Calculated properties

Within GGA-PBEsol, Ni₃Al in Pm-3m, cubic (L12 structure, in shear on (111) along [1-10], other stresses relaxed) is found to have a length of the most stretched Ni–Al bond at 16.2% shear strain of 2.682 Å, a length of the most stretched Ni–Al bond at 17.5% shear strain of 2.701 Å, a length of the most stretched Ni–Al bond at 19.2% shear strain of 2.727 Å and a length of the most stretched Ni–Al bond at 21% shear strain of 2.754 Å.